{"compound": "SrCaSb", "space_group": "I4/mmm", "system": "(100) surface, 7.2 Å film", "method": "r2SCAN+D3(BJ)+SOC", "remark": "doubtful: it includes the strain energy of another functional's geometry", "surface energy [J/m²]": 0.8}